{"compound": "monoclinic Cu2SiS3", "system": "point defect Sn_Si, 1 in 6", "method": "DFT-PBEsol", "substitution energy E_sub [eV]": 0.9}
{"compound": "rhombohedral Pt1 S7 Sn3 Te1", "space_group": "R3m", "system": "point defect Cr_Pt, 1 in 4", "method": "DFT-r2SCAN", "substitution energy E_sub [eV]": -1.0}
{"compound": "chalcopyrite ZnGeP2", "system": "point defect Be_Ge, 1 in 10", "method": "DFT-r2SCAN", "substitution energy E_sub [eV]": 1.1}
{"compound": "cubic K1 La1 O6 Ta2", "space_group": "Fm-3m", "system": "point defect Ca_K, 1 in 4", "method": "mBEEF", "remark": "doubtful: it includes the strain energy of another functional's geometry", "substitution energy E_sub [eV]": -0.1}
{"compound": "monoclinic Ba7 In3 O2", "space_group": "P2/m", "system": "point defect Y_Ba (site 3 of 4), 1 in 14", "method": "DFT-HSE06", "substitution energy E_sub [eV]": -0.5}
{"compound": "tetragonal Au1 Pd2 Zn1", "space_group": "P4/mmm", "system": "point defect Cu_Au, 1 in 8", "method": "DFT-PBEsol", "substitution energy E_sub [eV]": 0.2}
{"compound": "trigonal C1 N2 Nb1 Ta2", "space_group": "P3m1", "system": "point defect O_N (next to 6 Ta), 1 in 8", "method": "MACE-MPA-0 (machine-learned potential)", "substitution energy E_sub [eV]": -0.8}
{"compound": "Hf3Zr4TaN8", "space_group": "R-3m", "system": "Bi substituting for Zr (site 1 of 2), 1 in 8", "method": "SG4", "substitution energy E_sub [eV]": 7.1}
{"compound": "cubic B1 N1", "space_group": "F-43m", "system": "point defect Ga_B, 1 in 27", "method": "DFT-HSE06", "substitution energy E_sub [eV]": 5.1}
{"compound": "orthorhombic Ba1 Se3", "space_group": "P21212", "system": "point defect Br_Se (site 2 of 3), 1 in 24", "method": "DFT-r2SCAN", "remark": "doubtful", "substitution energy E_sub [eV]": -0.7}
{"compound": "cubic Al1 Mn1 Ru1 Ti1", "space_group": "F-43m", "system": "point defect Co_Mn, 1 in 8", "method": "DFT-r2SCAN", "remark": "doubtful", "substitution energy E_sub [eV]": -1.0}
{"compound": "orthorhombic Bi2 Ge2 Mg1 Pt7", "space_group": "Fmmm", "system": "point defect Al_Ge, 1 in 4", "method": "DFT-HSE06", "substitution energy E_sub [eV]": -0.2}
{"compound": "orthorhombic Nb2 O8 Ti1 V1", "space_group": "Imm2", "system": "point defect N_O (site 1 of 4), 1 in 24", "method": "r²SCAN+rVV10", "remark": "doubtful: it includes the strain energy of another functional's geometry", "substitution energy E_sub [eV]": 3.1}
{"compound": "LiBaAs", "space_group": "P-6m2", "system": "Rb substituting for Ba, 1 in 8", "method": "DFT-HSE06", "remark": "doubtful: it includes the strain energy of another functional's geometry", "substitution energy E_sub [eV]": 2.6}
{"compound": "triclinic C1 Ge7 Si4 Sn4", "space_group": "P1", "system": "point defect In_Si (site 4 of 4), 1 in 8", "method": "DFT-HSE06", "substitution energy E_sub [eV]": 0.5}
{"compound": "Ge3Si7C2", "space_group": "P3m1", "system": "In substituting for Ge (next to 1 Ge and 3 Si), 1 in 12", "method": "DFT-r2SCAN", "substitution energy E_sub [eV]": 1.5}